1. NaAgSe [F-43m]: WC volume 22.4 Å³ per atom
2. FeCo2AlC [P4/mmm]: MACE-MPA-0 (machine-learned potential) volume 10.4 Å³ per atom
3. ScRbSbH [P3m1, No. 156]: HSE volume 31.7 Å³ per atom
4. ZnRhV [P4/nmm, No. 129], -2% biaxial strain in the (001) plane: optB88-vdW volume 13.6 Å³ per atom
5. Sn2PtS3Se3 [Cm], at 1 GPa: LDA (remark: doubtful: it relaxed to a cell whose proportions differ from the given one's by over 8%) volume 21.1 Å³ per atom
6. Ga3InZn2O8 [R-3m, No. 166]: SevenNet-0 (machine-learned potential) volume 11.4 Å³ per atom
7. CuGePSe [R3m, No. 160]: r²SCAN volume 20.3 Å³ per atom
8. Zn2Cd2STe3 [C2]: Stillinger-Weber (force field) volume 28.6 Å³ per atom